Calculations on ZnNaP (P4/nmm, tetragonal) with HSE06, of the electrons alone, at long wavelengths yield an optical anisotropy Δn of 0.416 and a refractive index (RI) of 2.760. Calculations on TiRaO₃ (P6₃/mmc, hexagonal) with HSE06, of the electrons alone, at long wavelengths yield an optical anisotropy Δn of 0.301 and a refractive index (RI) of 2.012. With r2SCAN, of the electrons alone, at long wavelengths, we obtain for Nb₂B₂O₁₁C₂ (Cm, monoclinic) an optical anisotropy Δn of 0.236 and a refractive index (RI) of 1.641. With r2SCAN, of the electrons alone, at long wavelengths, we obtain for GeSbSe₂Br (R3m, rhombohedral) an optical anisotropy Δn of 0.784 and a refractive index (RI) of 3.604. Calculations on BiCaRb (P4/nmm, tetragonal) with r2SCAN, of the electrons alone, at long wavelengths yield an optical anisotropy Δn of 0.197 and a refractive index (RI) of 2.463. With HSE06, of the electrons alone, at long wavelengths, we obtain for TlIF₄ (C2/m, monoclinic) an optical anisotropy Δn of 0.186 and a refractive index (RI) of 1.577. Calculations on Ta₂Hg₃F₁₂ (C2/m, monoclinic) with HSE06, of the electrons alone, at long wavelengths yield an optical anisotropy Δn of 0.334 and a refractive index (RI) of 1.490. Calculations on ZrC₂N₄ (C2/m, monoclinic) with r2SCAN, of the electrons alone, at long wavelengths yield an optical anisotropy Δn of 1.124 and a refractive index (RI) of 2.258. With r2SCAN, of the electrons alone, at long wavelengths, we obtain for Pb₂SeBr₂ (P3̄m1, trigonal) an optical anisotropy Δn of 0.495 and a refractive index (RI) of 2.613. Calculations on bismuth oxyselenide (I4/mmm, tetragonal) with r2SCAN, of the electrons alone, at long wavelengths yield an optical anisotropy Δn of 0.419 and a refractive index (RI) of 3.309. Calculations on Hg₂Si₂O₅ (C2, monoclinic) with HSE06, of the electrons alone, at long wavelengths yield an optical anisotropy Δn of 0.361 and a refractive index (RI) of 1.694. With r2SCAN, of the electrons alone, at long wavelengths, we obtain for aluminum phosphate (Cc, monoclinic) an optical anisotropy Δn of 0.003 and a refractive index (RI) of 1.454. As measured, AlPO4 (berlinite, P3121) has a refractive index of 1.524 (mean of ordinary and extraordinary indices, wavelength not clearly stated).